Within r²SCAN, an unsaturated bond on a Ge atom bonded to three other Ge atoms, close to the interface of GeO2 on Ge(111) (0.9 Å into the Ge from interface 2, total charge 0, reaction: Ge• + H2 → Ge-H + H) (remark: one path at one site in one model; the released atom ends up bonded, not free; not checked against measurements) is found to have a formation energy of the initial state from the neutral dangling bond and gas-phase H2 of 0.08 eV, a TS energy referenced to the separated reactants, neutral dangling bond and gas-phase H2 of 1.46 eV and a relative energy of the final state (zero: separated neutral dangling bond and H2 gas molecule) of 0.69 eV.